Calculated properties

Formula  Symmetry  Method  d_eff (1064 nm, best phase-matching direction) [pm/V]
HfZr3O8  I-42m  Miller's rule for second-harmonic generation (r²SCAN's χ⁽²⁾, scaled to HSE06's gap)  0.38
HZO  P-4m2  Miller's rule for second-harmonic generation (r²SCAN's χ⁽²⁾, scaled to HSE06's gap)  0.74